Simulation summary

crystal; symmetry; system; theory; remark; result
Cs2CuNbSe4; Fddd; (001) surface plane; HSE06, as a correction to r2SCAN+rVV10; -; "ionisation energy by HSE06 4.77 eV; electron affinity by HSE06 at the most stable face 2.23 eV"
LuAlO3 perovskite; -; (100) surface plane; HSE06, as a correction to r2SCAN; about 0.6 eV less on a face of like energy; "ionisation energy by HSE06 7.80 eV; electron affinity by HSE06 0.04 eV"